Simulation summary

an O vacancy in amorphous InGaZnO4 of low density (5.53 g/cm³) (168-atom sample no. 1, Fermi level at the conduction band minimum, against ½O2) was studied in DD-PBE0 (remark: a learned potential made the glass; not checked against measurements), where its formation plus migration energy for long-range diffusion, from the lowest-energy site, charge state +2 equals 4.95 eV.